Crystal  Symmetry  Case  Theory  Remark  Result
a-SiO2 with 4.1 OH/nm²  -  reaction O-H* + SiMe3(NMe2) → O-SiMe3* + HNMe2 (first ligand exchange), 1.45 nm² surface cell  ωB97M-V//r²SCAN+rVV10  r2SCAN+rVV10 missed its lab check on barriers; a barrierless path may exist; a higher saddle may lie on the way; one patch of a glass that a learned potential made; the saddle covers only a later part of the step  activation energy from the start of the reaction path 0.68 eV; apparent barrier referenced to separated reactants -0.68 eV; reverse barrier from the adsorbed products 0.86 eV; overall energy barrier including desorption (largest rise from any state to a later one) 0.68 eV
Mo(110)-(2×1)-O (θ = 1/2, 3-fold hollow sites)  -  Ga atom (in C4H10Ga; bonded to 2 C, and to 2 O of the surface) of reacted GaEt3 (split into C4H10Ga (on O) and C2H5 (on Mo)), adsorbed at a surface density of 0.89 × 10¹⁴ per cm²  r²SCAN on r²SCAN+rVV10 geometries  other products may be lower  net Bader charge of the gallium atom in the ground state 1.41 e; net Bader charge of the core-ionized gallium atom, core-hole charge included 1.68 e; core-hole-induced increase in the adsorbate's Bader electron count (overestimates CT) 0.48
sandwich of m-phase HfO2(010) between tungsten (110) slabs (oxygen content raised by 5.6 atoms per nm²)  -  W atom (bonded to 1 O at 2.04 Å and 10 W at 2.71 to 3.18 Å; bonded to the added O; 4.4 Å into the electrode from the electrode's outer plane) at interstitial O (3.5 Å into the electrode from the electrode's outer plane) in a stack  PBEsol ΔSCF on r²SCAN geometries  atoms' shifts narrowly missed their lab check; one small model of the interface  W 4f binding energy shift with respect to the same atom without the defect 0.17 eV; W 4f core-level shift in the initial-state approximation, with respect to the same atom in the absence of the defect 0.25 eV; final-state contribution to the W 4f core-level shift relative to the same atom without the defect -0.08 eV
YAl3N4  Cm  W on Al's site, an ordered alloy, on the 2a site with 4 N neighbours at a mean 1.96 Å  HSE06  not converged with the cell's size; spin-orbit coupling matters here, and is left out; less sure for a partly filled d or f shell; a charge may not be stable; the host's gap may be too narrow  (0/+1) CTL above the VBM 2.81 eV; donor ionization energy (0/+1) 0.93 eV
single Ir atom on freestanding monolayer h-BN with a single B vacancy whose 3 rim atoms are exchanged for O  -  at the energy maximum along the penetration reaction coordinate  r²SCAN+rVV10  -  out-of-plane distance from the center plane of the sheet 2.12 Å; atoms-in-molecules (AIM) charge on Ir -0.02 e; Hirshfeld atomic spin moment, Ir 0.94 μ_B; total spin magnetic moment 1 μ_B; shortest iridium–oxygen distance 1.90 Å; shortest iridium–boron distance 1.99 Å
short-circuited TiN(111)/Hf0.5Zr0.5O2(001)/TiN(111) capacitor with a polar Pca2_1 film and Ti-terminated electrodes  -  8 cation planes thick, ordered alloy, rock-salt TiN strained to fit the film, abrupt single-domain model, polarization counted from cubic fluorite, with 1/2 O removed for each outermost cation at its top interface, polarized toward the top interface  TASK on r²SCAN+rVV10 geometries  not checked against measurements; the film became distorted at an interface  out-of-plane electric field in the film (negative when opposite to the polarization) -1.5 MV/cm
clean, distorted cubic TaN(100) surface  -  surface Ta atom (bonded to 3 N, and to 2 O of the adsorbate; 0.2 Å above the adsorbate-free surface's top heavy atom) beside reacted O3 (split into 3 × O (on Ta)), adsorbed at a surface density of 0.65 × 10¹⁴ per cm²  PBEsol ΔSCF on r²SCAN+rVV10 geometries  its lab check passed, but had no case like this; the thin slab distorts; the surface is metastable, as it has a lower form; the slab is probably too thin, so it may be 0.4 eV off; its calibration, in a metal, may not carry over; other products may be lower  Ta 4f7/2 core-level binding energy relative to E_F (calibrated against one experimental peak) 24.29 eV
the gas-phase dissociation CoOBr2 → CoOBr + Br  -  -  r²SCAN-D4//ωB97X-D3(BJ)  not checked against measurements; the double hybrid and the other functionals disagree  0 K bond dissociation energy 1.99 eV
I41/amd TiO2 (anatase) as a freestanding (112) slab 6 cation layers thick  -  29 Å² surface cell, 3 H2O added to each of the top and bottom faces  HSE06 on r²SCAN+rVV10 geometries  not checked against measurements; these methods wrongly put other TiO2 phases below rutile  total energy referenced to the bulk P42/mnm rutile phase and isolated H2O molecules (T = 0 K) -232.1 meV per cation; bulk transformation energy from rutile (P42/mnm) to the polymorph from which the slab was cut -91.7 meV per cation
IrCl(CO)2* dissociation into IrCl(CO)* and CO* on Ir(111)  -  -  rev-vdW-DF2  this method puts whole depositions too far uphill  ΔE_r (each adsorbed species calculated separately) -0.39 eV
CH2CH/Cu(111)  -  -  rev-vdW-DF2  -  Bader charge on the adsorbate (net) -0.39 e; ΔΦ upon adsorption (1 adsorbate per 0.9 nm²) -0.41 eV; highest-frequency harmonic mode of the adsorbate 3056 1/cm
gaseous Zn(NiPr2)  -  name: (diisopropylamido)zinc  ωB97M-V//ωB97X-D3(BJ)  a ground state's spin is unsure; the ion is at best metastable  cation relaxation energy (E_relaxed − E_neutral geometry) -0.25 eV
zincblende gallium monophosphide  -  C substituting for Ga (C_{Ga}), charge state +1, free-carrier scattering neglected  PBEsol (partly with r²SCAN force constants) + T-matrix and Boltzmann transport  the same calculation in r2SCAN missed its lab check on dopants that give free carriers; the defect's scattering is probably a little low  defect density threshold for 10% suppression of κ_ph at T = 300 K 9.4e+18 cm^-3; defect density threshold for 50% suppression of κ_ph at T = 300 K 1.3e+20 cm^-3
hexagonal gallium mononitride  -  interstitial Al (Al_{i}), lowest-energy state along the hop path  r2SCAN  a rival form or path lies close; not checked against measurements  lowest eigenvalue of the elastic dipole tensor in charge state +1, with the Fermi level at the VBM (positive for lattice expansion) 11.9 eV; intermediate principal value of the elastic dipole tensor (positive = expansive) for charge state +1, Fermi level at the VBM 18.7 eV; largest principal value of the elastic dipole tensor in charge state +1 with the Fermi level at the VBM (positive for lattice expansion) 35.2 eV
alpha-aluminum(III) oxide  R-3c  Ga substituting for Al (Ga_{Al}), charge -1, spin 1/2, about C3 symmetry, nucleus: Al with 6 O at 1.85 to 1.99 Å, 4.92 Å from the atom with the most spin, mean of 3 alike  r²SCAN on HSE06 geometries  this charge is never the stable one; the isotropic part lacks core polarization  isotropic component of the aluminum-27 hyperfine interaction 6.49 MHz; ²⁷Al anisotropic hyperfine constant b (A∥ = a + 2b) 0.19 MHz
amorphous In-Zn oxide (In:Zn = 2:1)  -  O atom (of those within 4 Å) whose 1s level changes most at an O vacancy (charge +2)  LAK ΔSCF on r²SCAN geometries  not checked against measurements; a learned potential made the glass; some sites include a lasting rearrangement of the glass  1σ of the O 1s CLS (N = 8 sites) 0.36 eV
TaPd2  Immm  -  PBEsol  not checked against measurements  G/A (ballistic) across (001) 0.510 ×10¹⁵ S/m²; G/A (ballistic) across (100) 0.981 ×10¹⁵ S/m²; G/A (ballistic) across (010) 0.919 ×10¹⁵ S/m²; G/A (ballistic) across (110) 0.958 ×10¹⁵ S/m²; G/A (ballistic) across (101) 0.960 ×10¹⁵ S/m²; G/A (ballistic) across (011) 0.860 ×10¹⁵ S/m²
clean NiSi(010) surface (indexed in Pnma with b as the shortest axis)  -  Cl atom (bonded to Si of the surface) of reacted SiMeCl3 (split into CH3Cl2Si (on Ni and Si) and Cl (on Si)), adsorbed at a surface density of 0.89 × 10¹⁴ per cm²  RPBE ΔSCF on r²SCAN+rVV10 geometries  not checked against measurements; the thin slab distorts; the surface is metastable, as it has a lower form; other products may be lower  core-level Cl 2p3/2 binding-energy shift (relative to Cl bonded to Si in gaseous SiMeCl3, after adding the adsorbate-free surface's work function) -2.92 eV
a free-standing (001) film of 2 cation layers cut from polar orthorhombic (Pca21) Hf0.5Zr0.5O2  -  polar axis c, Hf and Zr in alternate planes, in-plane lattice relaxed, with areas as cut, bare, faces named by its polarization as cut  r²SCAN+rVV10  not checked against measurements; the film left that phase as it relaxed, and what it became depends on the search  cation Bader charge averaged over cation layer 1 (layer 1 at the positive polar face) 2.60 e; cation Bader charge averaged over cation layer 2 (layer 1 at the positive polar face) 2.60 e
cubic diamond (carbon)  -  Cl at a substitutional site (Cl_{C}), charge state +1, free-carrier scattering neglected, defect concentration 1 × 10²⁰ cm⁻³  r²SCAN + T-matrix and Boltzmann transport  this method missed its lab check on dopants that give free carriers  lattice thermal conductivity (T = 300 K, boundary mean free path Λ_b = 20 nm) 56.1 W m-1 K-1; lattice thermal conductivity (T = 300 K, boundary mean free path Λ_b = 100 nm) 129 W m-1 K-1; lattice thermal conductivity (T = 300 K, boundary mean free path Λ_b = 1000 nm) 228 W m-1 K-1
reaction OH* → H* + O* on Sc/Si-terminated ScSi(010) (axes c < a < b)  -  -  RPBE//rev-vdW-DF2  not checked against measurements; the program warned about an electronic state  ΔE_r (each adsorbed species calculated separately) -0.13 eV
electron-induced dipolar dissociation of gaseous CClBr into Br⁻ and CCl⁺  -  -  PBE0-D3(BJ)//ωB97X-D3(BJ)  not checked against measurements  0 K thermochemical threshold energy 8.49 eV
polar orthorhombic (Pca21) HfO2 with Mg on 3.12% of the cation sites and compensating vacancies on 1.56% of the O sites  -  clamped to the polar phase's (001) plane at +1% biaxial strain, in its own lowest orientation, one quasi-random Hf31MgO63 cell  HSE06 on r²SCAN+rVV10 geometries  not checked against measurements  highest occupied energy level vs. that of the ferroelectric Pca2_1 film, aligned on the anions -0.01 eV; CBM relative to the polar Pca21 film's CBM, anion-aligned 0.03 eV
an extra In atom in amorphous Ta4N5  -  relaxed from the largest voids, mean over sites  RPBE on r²SCAN geometries  not checked against measurements; a learned potential made the glass; the glass settled further at some sites  solution energy with bulk indium as the reference state 2.02 eV